Calculated properties

r²SCAN predicts that an O atom (bonded to 1 Ga and 2 Zn; to 1 Ga and 3 Zn without the defect; 2.71 Å from the defect) at an O vacancy (charge 0; the missing O was bonded to 1 In, 1 Ga and 1 Zn; nearest metals In at 1.6 Å, Ga at 1.7 Å, Zn at 2.2 Å, Zn at 3.0 Å and Ga at 3.6 Å) in amorphous form of InGaZnO4 (remark: not checked against measurements; a learned potential made the glass; with the core hole its sign may differ) has an initial-state O 1s binding energy relative to the average for oxygen in the defect-free film of 0.40 eV and an initial-state O 1s core-level binding energy shift relative to the same atom in the defect-free structure of 0.13 eV.
r²SCAN predicts that an O atom (bonded to 1 In, 1 Ga and 1 Zn; 2.56 Å from the defect) at an O vacancy holding two H (charge 0; as two H on metals; the missing O was bonded to 1 In, 1 Ga and 2 Zn; nearest metals Zn at 1.7 Å, Ga at 1.9 Å, Zn at 2.3 Å, In at 2.4 Å and Zn at 3.5 Å) in amorphous mixed oxide of indium, gallium and zinc in the atomic proportions 1:3:2 (remark: not checked against measurements; a learned potential made the glass; with the core hole its sign may differ) has an initial-state O 1s binding energy relative to the average for oxygen in the defect-free film of -0.26 eV and an initial-state O 1s core-level binding energy shift relative to the same atom in the defect-free structure of -0.27 eV.
r²SCAN predicts that an O atom (bonded to 3 In and 1 Zn; 2.66 Å from the defect) at an O vacancy (charge +2; the missing O was bonded to 2 In and 2 Zn; nearest metals In at 2.4 Å, Zn at 2.5 Å, Zn at 2.5 Å, In at 2.7 Å and Zn at 3.0 Å) in amorphous mixed oxide of indium, gallium and zinc in the atomic proportions 5:1:3 (remark: not checked against measurements; a learned potential made the glass; without the cell's charged background, about 0.2 eV higher per unit of positive charge; with the core hole its sign may differ) has an initial-state O 1s binding energy relative to the average for oxygen in the defect-free film of 0.05 eV and an initial-state O 1s core-level binding energy shift relative to the same atom in the defect-free structure of 0.42 eV.
r²SCAN predicts that an O atom (bonded to 2 In and 1 Ga; 2.92 Å from the defect) at an O vacancy (charge 0; the missing O was bonded to 3 In; nearest metals In at 1.6 Å, In at 2.0 Å, In at 2.2 Å, Ga at 3.0 Å and Zn at 3.2 Å) in amorphous mixed oxide of indium, gallium and zinc in the atomic proportions 4:2:3 (remark: not checked against measurements; a learned potential made the glass; with the core hole its sign may differ) has an initial-state O 1s binding energy relative to the average for oxygen in the defect-free film of -0.41 eV and an initial-state O 1s core-level binding energy shift relative to the same atom in the defect-free structure of -0.02 eV.
r²SCAN gives interstitial H (charge -1) in a-In-Ga-O (cation ratio In:Ga = 1:5) (remark: not checked against measurements; a learned potential made the glass; without the cell's charged background, about 0.2 eV higher per unit of positive charge; with the core hole its sign may differ; some sites include a lasting rearrangement of the glass; most sites probably have a lower form) an initial-state ΔEB(O 1s) (mean for the defect's O neighbors within 4 Å, referenced to the same atoms in the defect-free cell, averaged over 8 sites) of -0.15 eV, an initial-state O 1s binding energy shift (averaged over O atoms within 4 Å of the defect, relative to the same atoms in the defect-free structure, minimum of 8 sites) of -0.24 eV and an O 1s core-level shift ΔEB in the initial-state approximation, averaged over all O within 4 Å of the defect and referenced to those atoms without the defect (highest value among 8 sites) of 0.00 eV.
r²SCAN predicts that an O atom (neighbours Ga at 1.83 Å (which has 4 O), Ga at 1.86 Å (5 O), Zn at 2.24 Å (4 O)) in amorphous In-Ga-Zn oxide (In:Ga:Zn = 2:3:1) (defect-free, quenched sample 2) (remark: not checked against measurements; a learned potential made the glass) has an initial-state O 1s binding energy relative to the average for oxygen in the defect-free film of -0.56 eV.
r²SCAN predicts that an O atom (bonded to 2 In, 1 Ga and 1 Zn; to 1 In, 1 Ga and 1 Zn without the defect; 3.04 Å from the defect) at an O vacancy holding two H (charge 0; as two H on metals; the missing O was bonded to 2 In and 1 Zn; nearest metals In at 2.0 Å, Zn at 2.3 Å, In at 2.4 Å, Ga at 2.8 Å and Ga at 3.4 Å) in amorphous mixed oxide of indium, gallium and zinc in the atomic proportions 3:2:1 (remark: not checked against measurements; a learned potential made the glass; with the core hole its sign may differ) has an initial-state O 1s binding energy relative to the average for oxygen in the defect-free film of 0.21 eV and an initial-state O 1s core-level binding energy shift relative to the same atom in the defect-free structure of 0.38 eV.
r²SCAN gives an O atom (bonded to 2 Ga and 1 Zn; 2.82 Å from the defect) at interstitial H (charge -1; as H on metal; nearest metals Ga at 1.6 Å, Zn at 2.1 Å, Ga at 2.7 Å, Ga at 3.1 Å and Ga at 3.2 Å) in amorphous mixed oxide of indium, gallium and zinc in the atomic proportions 1:2:1 (remark: not checked against measurements; a learned potential made the glass; usually not the lowest form at this charge; includes a lasting rearrangement of the glass; without the cell's charged background, about 0.2 eV higher per unit of positive charge; with the core hole its sign may differ) an initial-state O 1s binding energy relative to the average for oxygen in the defect-free film of -1.00 eV and an initial-state O 1s core-level binding energy shift relative to the same atom in the defect-free structure of -0.06 eV.
r²SCAN predicts that an O atom (bonded to 4 In; 3.47 Å from the defect) at interstitial H (charge +1; as a hydroxyl; nearest metals Zn at 2.2 Å, Zn at 2.5 Å, Zn at 2.5 Å, In at 2.7 Å and Zn at 3.1 Å) in amorphous mixed oxide of indium, gallium and zinc in the atomic proportions 1:1:2 (remark: not checked against measurements; a learned potential made the glass; without the cell's charged background, about 0.2 eV higher per unit of positive charge; with the core hole its sign may differ) has an initial-state O 1s binding energy relative to the average for oxygen in the defect-free film of 0.27 eV and an initial-state O 1s core-level binding energy shift relative to the same atom in the defect-free structure of 0.14 eV.
r²SCAN predicts that an O atom (bonded to 3 Ga; 3.56 Å from the defect) at an O vacancy (charge +2; the missing O was bonded to 4 Ga; nearest metals Ga at 1.9 Å, Ga at 2.1 Å, Ga at 2.2 Å, Ga at 2.4 Å and Ga at 3.6 Å) in amorphous Ga-Zn oxide (Ga:Zn = 5:1) (remark: not checked against measurements; a learned potential made the glass; without the cell's charged background, about 0.2 eV higher per unit of positive charge; with the core hole its sign may differ) has an initial-state O 1s binding energy relative to the average for oxygen in the defect-free film of 0.20 eV and an initial-state O 1s core-level binding energy shift relative to the same atom in the defect-free structure of 0.19 eV.
r²SCAN predicts that an O atom (bonded to 3 Ga; 2.40 Å from the defect) at interstitial H (charge -1; as a hydroxyl; nearest metals Ga at 2.4 Å, Ga at 2.4 Å, Ga at 2.5 Å, Ga at 2.8 Å and Ga at 3.2 Å) in amorphous form of Ga2O3 (remark: not checked against measurements; a learned potential made the glass; metals trap two of the electrons, and in HSE06 such forms are almost never as stable as charge +1; includes a lasting rearrangement of the glass; without the cell's charged background, about 0.2 eV higher per unit of positive charge; with the core hole its sign may differ) has an initial-state O 1s binding energy relative to the average for oxygen in the defect-free film of -0.08 eV and an initial-state O 1s core-level binding energy shift relative to the same atom in the defect-free structure of -0.28 eV.
r²SCAN predicts that an O atom (bonded to 1 In and 3 Zn; 3.90 Å from the defect) at interstitial H (charge -1; as a hydroxyl; nearest metals Zn at 2.4 Å, Zn at 2.5 Å, Ga at 2.5 Å, Ga at 2.8 Å and In at 3.2 Å) in amorphous In-Ga-Zn oxide (In:Ga:Zn = 1:1:4) (remark: not checked against measurements; a learned potential made the glass; it may ionize in a larger cell; metals trap two of the electrons, and in HSE06 such forms are almost never as stable as charge +1; includes a lasting rearrangement of the glass; without the cell's charged background, about 0.2 eV higher per unit of positive charge; with the core hole its sign may differ) has an initial-state O 1s binding energy relative to the average for oxygen in the defect-free film of -0.86 eV and an initial-state O 1s core-level binding energy shift relative to the same atom in the defect-free structure of -0.01 eV.
r²SCAN gives an O atom (bonded to 2 Ga and 1 Zn; 2.41 Å from the defect) at interstitial H (charge -1; as H on metal; nearest metals Zn at 1.6 Å, Zn at 1.7 Å, Ga at 2.8 Å, Zn at 3.3 Å and Ga at 3.3 Å) in amorphous mixed oxide of indium, gallium and zinc in the atomic proportions 2:1:2 (remark: not checked against measurements; a learned potential made the glass; usually not the lowest form at this charge; without the cell's charged background, about 0.2 eV higher per unit of positive charge; with the core hole its sign may differ) an initial-state O 1s binding energy relative to the average for oxygen in the defect-free film of -0.46 eV and an initial-state O 1s core-level binding energy shift relative to the same atom in the defect-free structure of -0.15 eV.
r²SCAN gives an O atom (bonded to 3 In; 2.95 Å from the defect) at an O vacancy (charge 0; the missing O was bonded to 3 In; nearest metals In at 1.4 Å, In at 2.1 Å, In at 2.2 Å, In at 3.2 Å and In at 3.6 Å) in amorphous mixed oxide of indium, gallium and zinc in the atomic proportions 10:1:1 (remark: not checked against measurements; a learned potential made the glass; with the core hole its sign may differ) an initial-state O 1s binding energy relative to the average for oxygen in the defect-free film of 0.24 eV and an initial-state O 1s core-level binding energy shift relative to the same atom in the defect-free structure of 0.23 eV.
r²SCAN predicts that an O atom (bonded to 3 In; to 4 In without the defect; 3.07 Å from the defect) at an O vacancy holding two H (charge +2; as one H on metal and a hydroxyl; the missing O was bonded to 3 In; nearest metals In at 1.8 Å, In at 2.2 Å, In at 2.3 Å, In at 3.7 Å and In at 3.7 Å) in a-In-Ga-O (cation ratio In:Ga = 3:1) (remark: not checked against measurements; a learned potential made the glass; without the cell's charged background, about 0.2 eV higher per unit of positive charge; with the core hole its sign may differ) has an initial-state O 1s binding energy relative to the average for oxygen in the defect-free film of -0.28 eV and an initial-state O 1s core-level binding energy shift relative to the same atom in the defect-free structure of 0.02 eV.
r²SCAN gives an O atom (bonded to 4 In; 3.72 Å from the defect) at interstitial H (charge -1; as H on metal; nearest metals In at 1.8 Å, In at 1.9 Å, Zn at 2.9 Å, In at 3.0 Å and Zn at 3.4 Å) in amorphous In-Zn oxide (In:Zn = 2:1) (remark: not checked against measurements; a learned potential made the glass; usually not the lowest form at this charge; without the cell's charged background, about 0.2 eV higher per unit of positive charge; with the core hole its sign may differ) an initial-state O 1s binding energy relative to the average for oxygen in the defect-free film of -0.13 eV and an initial-state O 1s core-level binding energy shift relative to the same atom in the defect-free structure of 0.15 eV.